Computed values

1. Ba2TmVO6 (space group Fm-3m, No. 225): PBE+U a-axis lattice constant 8.276 Å
2. wurtzite ZnS (space group P63mc), +2.25% uniaxial strain along [0001], other dimensions held: PBEsol frequency of the lowest Γ-point optical mode (negative values denote imaginary frequencies) 73.43 cm-1
3. 2H-WSe2, biaxially strained by +3% in the (0001) plane: GFN1-xTB (tight binding) E_strained − E_unstrained 20.25 meV/atom, avg. in-plane stress (+ = tension) 5.458 GPa
4. Sn2HfTe4Se2, sheet, on the lattice of Sn2GeTe4Se2: r²SCAN mean density of states in a window of roughly ±0.2 eV centred on EF 0.272 states/eV per atom
5. La2PdCoSi4 (space group Amm2, No. 38), under 16 GPa: MACE-MPA-0 (machine-learned potential) V/N 16.7 Å3/atom
6. SnSi4C2Ge3 (space group Cm, No. 8): SevenNet-l3i5 (machine-learned potential) V/N 17.6 Å3/atom
7. NiAs-type PtBi (space group P63/mmc): PBEsol mean density of states in a window of roughly ±0.2 eV centred on EF 0.463 states/eV per atom, average Fermi velocity 8.979 10⁵ m/s
8. Heusler TiAlRu2: PET-MAD-S 1.6 (machine-learned potential) bulk modulus 191 GPa
9. DyPtBi (space group F-43m), -0.5% biaxial strain in the (001) plane: AM05+U calculated band gap 0.00 eV
10. VSn4S9Se (space group P3m1, No. 156), biaxially strained by +1.2% in the (0001) plane: PBE+D3(BJ) a-axis lattice constant 3.652 Å, unit-cell edge length c 28.47 Å, theoretical density 4.511 g/cm3, average distance from each atom to its closest neighbor 2.556 Å, shortest V nearest-neighbour distance 2.409 Å, first-shell V bond distance (max.) 2.584 Å
11. Eu2Hg6Zn3 (space group R-3c, No. 167): PBE+U formation energy from the elements -0.26 eV/atom
12. Heusler FeCo2Ge (space group Fm-3m, No. 225): PBE (remark: doubtful) mean density of states in a window of roughly ±0.2 eV centred on EF 0.738 states/eV per atom, spin polarisation near the Fermi level -47.96 %
13. GeTiO3 (space group R-3, No. 148), biaxially strained by -3% in the (0001) plane: GW (G0W0@PBE) calculated band gap 2.52 eV
14. Fe7O8 (space group R-3m, No. 166), [0001] axis strained uniaxially by -1.5%: PBEsol a-axis lattice constant 5.879 Å, unit-cell edge length c 14.75 Å, theoretical density 5.854 g/cm3, average distance from each atom to its closest neighbor 2.066 Å, shortest Fe nearest-neighbour distance 2.041 Å, first-shell Fe bond distance (max.) 2.108 Å
15. ScGe2SbTe5 (space group P3m1, No. 156), biaxially strained by -0.75% in the (0001) plane: r²SCAN mh* (harmonic average over directions) 0.081 m_e
16. Al4As3Sb (space group R3m, No. 160), biaxially strained by +1.2% in the (10-10) plane: PBEsol mh* (harmonic average over directions) 0.237 m_e, E_strained − E_unstrained 2.811 meV/atom, avg. in-plane stress (+ = tension) 1.543 GPa
17. MgGe2TeO6 (space group Fm-3m, No. 225): PBE formation energy from the elements -1.14 eV/atom
18. Pb4S3Te (space group Cm, No. 8), ordered, space group P1, 46% unlike pairs: PBE theoretical density 7.355 g/cm3, average distance from each atom to its closest neighbor 2.913 Å, a-axis lattice constant 15.35 Å, unit-cell parameter b 8.670 Å, unit-cell edge length c 7.566 Å, lattice parameter β (conventional cell) 109.2 °
19. Cs2LiInCl6 (space group R-3m, No. 166), biaxially strained by +1.6% in the (0001) plane: PBEsol calculated band gap 3.34 eV
20. Hf6NiSb2 (space group P-62m, No. 189), biaxially strained by +1% in the (0001) plane: rSCAN mean density of states in a window of roughly ±0.2 eV centred on EF 0.493 states/eV per atom
21. GaP (space group R-3m), +2.4% biaxial strain in the (0001) plane: r²SCAN E_strained − E_unstrained 12.62 meV/atom, avg. in-plane stress (+ = tension) 4.126 GPa
22. Mg2SSe (space group P-4m2, No. 115), [110] axis strained uniaxially by -1%: PBEsol (remark: without LO-TO splitting) top zone-centre optical mode 328 cm-1
23. Sc6GaC2Bi (space group P4/mmm, No. 123), [001] axis strained uniaxially by +2%: PBEsol average strain perpendicular to the loading direction -0.274 %
24. HgS (space group P6_3mc, No. 186): PET-OMat-S (machine-learned potential) formation energy from the elements -0.12 eV/atom; vs lab value: HgS (P3121): formation enthalpy = -58.2 kJ/mol, or -0.302 eV/atom (298 K, red form)